DFT results

At the EAM (force field) level, cubic TaCo2Al (Fm-3m, #225) ((001) in-plane biaxial strain of -2.25%) shows a mean atomic volume of 13.9 Å³/atom.
According to r2SCAN meta-GGA, TiBiS2 (P-6m2) (+3.6% shear strain between [11-20] and [0001]) has a lowest Γ-point phonon frequency excluding acoustic modes (imaginary reported as negative) of 44.88 1/cm.
At the HSE06 hybrid DFT level, In3GaP2Sb2 (C2/m) shows a calculated bandgap of 0.00 eV.
At the r2SCAN meta-GGA level, orthorhombic InAlPSb (Pmc21, #26) shows a mean atomic volume of 27.3 Å³/atom.
According to vdW-DF3-opt2, tetragonal Ca2ZnNSb (P4/mmm, #123) has a ΔEf of -0.86 eV/atom.
According to DFT (PBEsol), monoclinic Ti3Mo5 (C2, #5) has a bulk modulus of 208 GPa.
According to HSE06 hybrid DFT, tetragonal Hf3Sc2Zn (P4/mmm, #123) has a lowest Γ-point phonon frequency excluding acoustic modes (imaginary reported as negative) of 61.53 1/cm.
At the HSE06 hybrid DFT level, Hf2Co (P-3m1) (on the lattice of Hf2Ru) shows a calculated bandgap of 0.00 eV. In the lab, unstrained Hf2Co (E9_3, Fd-3m) shows a band gap of 0 eV (a metal, no gap).
At the HSE06 hybrid DFT level, monoclinic HgCd2STe2 (C2, #5) shows a calculated bandgap of 0.92 eV.
According to MACE-MPA-0 (machine-learned potential), V4Cr (R-3m) (+0.75% shear strain between [11-20] and [0001]) has a strain-induced change in total energy of 0.181 meV atom⁻¹ and a shear component of the stress tensor of 0.602 GPa.
At the DFT (PBEsol) level, tetragonal Sr2HfSe4 (I4/mmm, #139) shows a Voigt–Reuss–Hill shear modulus of 21.42 GPa, a VRH-averaged elastic modulus E of 56.83 GPa, a c11 of 114.1 GPa, a c12 of 21.27 GPa, a c13 of 29.75 GPa and a c33 of 102.2 GPa.
According to TPSS, tetragonal Mg3BN3 (P4/mmm, #123) ((001) in-plane biaxial strain of +3%) has a strain-induced change in total energy of 14.78 meV atom⁻¹ and an average in-plane stress (σxx + σyy)/2 (tensile > 0) of 6.962 GPa.
According to SevenNet-l3i5 (machine-learned potential), orthorhombic RuCu (Amm2, #38) has a mean atomic volume of 13.1 Å³/atom.
According to PET-OMat-S (machine-learned potential), cubic LaPdSb (F-43m, #216) has a longitudinal wave speed cL in a polycrystal of 4.015 km s⁻¹, a polycrystalline transverse sound velocity of 2.157 km s⁻¹ and a Debye temperature (elastic) of 239.6 K.
At the r2SCAN+rVV10 level, SnPtO4 (Cmmm) (remark: doubtful: it includes the strain energy of another functional's geometry) shows a ΔEf of -1.31 eV/atom.
At the DFT (PBEsol) level, trigonal TiTaNbRu3 (P3m1, #156) shows an average DOS within approximately ±0.2 eV of the Fermi level of 1.210 states/eV per atom, a c11 of 335.5 GPa, a c12 of 227.2 GPa, a c13 of 197.0 GPa, a c33 of 363.6 GPa and a c44 of 25.72 GPa.